Simulation summary

Formula	Symmetry	Functional	Remark	Result
NaTbO2	I41/amd	r2SCAN	-	highest polar LO phonon frequency 577 cm⁻¹
tetragonal Al1 Cu1 Ge1 Te4	I-4	r²SCAN+SOC	The undoped crystal's own electrons and holes change the coefficient by 10 μV/K or more up to 10¹⁸ per cm³ at 300 K, up to 10¹⁹ at 600 K and up to 10²⁰ at 900 K, and the second set's often at heavier doping and lower temperature too. Those values hang on the gap, and on giving electrons and holes the same relaxation time. r2SCAN usually makes a gap too narrow. HSE06 gives these bands a gap of 0.56 eV	intrinsic Seebeck coefficient along the a axis at 300 K 100 μV/K; intrinsic Seebeck coefficient along the a axis at 600 K 54 μV/K; intrinsic Seebeck coefficient along the a axis at 900 K 52 μV/K; intrinsic Seebeck coefficient along the c axis at 300 K -129 μV/K; intrinsic Seebeck coefficient along the c axis at 600 K -71 μV/K; intrinsic Seebeck coefficient along the c axis at 900 K -40 μV/K
triclinic P2 S6 V1	P1	r²SCAN+rVV10	-	energy above the convex hull 35 meV/atom; E_coh 3.89 eV per atom; volumetric mass density 2.66 g/cc
monoclinic Ag1 O8 P2 W1	C2/m	r²SCAN+U and HSE06	-	frequency of the strongest IR mode 881 cm⁻¹; IIR of the strongest band 4171 km/mol; sum of infrared (IR) band intensities 13410 km/mol; highest polar LO phonon frequency 1283 cm⁻¹